Computed values

The (010) face of iron cobalt boride FeCo2B (Pnma, no. 62) (top layer FeB, then Co) was studied in r²SCAN, where its WF equals 4.31 eV. The (11-20) face of MgAl2O4 (magnesium aluminum oxide) (P3m1, no. 156) (top layer a half layer of AlO2, then MgAlO2) was studied in r²SCAN, where its surface energy γ equals 2.21 J/m^2. In experiments on MgAl2O4 (spinel, Fd-3m), the mean surface energy is 1.8 J/m² (surface enthalpy, derived indirectly, oxide melt solution calorimetry). Within r²SCAN, vacancy-mediated vanadium diffusion on the molybdenum sublattice in Mo (molybdenum) is found to have a three-dimensional migration energy of 1.54 eV, an energy of the highest-lying transition state in which the impurity atom moves of 1.54 eV, an activation energy of diffusion of 4.65 eV, a vacancy formation energy (VFE) of 3.07 eV and a binding energy of the solute-vacancy pair (positive when bound) of -0.04 eV. Experimentally, Mo (phase not stated) has an activation energy of diffusion of 4.9 eV (for V, 1803 to 1998 K, tracer). Within r²SCAN, the (110) face of strontium copper iridium oxide Sr3CuIrO6 (C2/c, no. 15) (top layer SrO, then O, from the bulk band edges) is found to have an E_vac − E_CBM of 3.00 eV. Within r²SCAN, the (103) face of MoP (molybdenum phosphide) (I4_1md, no. 109) (top layer Mo, then MoP) is found to have a WF of 4.37 eV. Within r2SCAN+rVV10, the (100) face of TeO2 (tellurium dioxide) (P-1, no. 2) (top layer TeO, then O) is found to have a shift of the outer Te atoms toward the vacuum, relative to the slab midplane of -0.08 Å and a shift of the outer O atoms toward the vacuum, relative to the slab midplane of 0.20 Å. Within r²SCAN, Vac_Ir^{0} in lanthanum iridium silicide LaIrSi3 (I4mm, no. 107) (μ_Ir at the Ir-rich limit) is found to have a formation energy before relaxation of 4.19 eV and a ΔM_net of 0.0 μB. The (001) face of erbium cobalt silicide ErCoSi (Pnma, no. 62) (top layer Er, then Si) was studied in r²SCAN, where its shift of the outer Er atoms toward the vacuum, relative to the slab midplane equals 0.01 Å. The (Mg_Si + H_i) complex in α-quartz silicon dioxide was studied in HSE06 (remark: Mg_Si–H_i(-3) is lower with its parts further apart; the host may rearrange around Mg_Si–H_i(-3); Mg_Si–H_i(-3) may not be converged), where its binding energy of the complex (energy cost of separating the pair) for Fermi level at the conduction band minimum equals -1.38 eV. The (010) face of silver magnesium indium selenide AgMg2InSe4 (Cm, no. 8) (top layer AgMg2InSe4, then AgMg2InSe4) was studied in r2SCAN+rVV10, where its shift of the outer Ag atoms toward the vacuum, relative to the slab midplane equals -0.64 Å and its shift of the outer In atoms toward the vacuum, relative to the slab midplane equals -0.59 Å. Interstitial H in MgGeTe2 (R-3m) (in the growth that favours it most) was studied in r2SCAN+rVV10 with HSE06 band edges, where its defect formation energy ΔH_D,q (q = +1, E_F = E_V) equals 1.53 eV and its defect formation energy ΔH_D,q (q = -1, E_F = E_V) equals 2.14 eV. A neutral N vacancy in Ni3N (P6322) (N-rich) was studied in r²SCAN, where its defect formation energy equals 0.85 eV.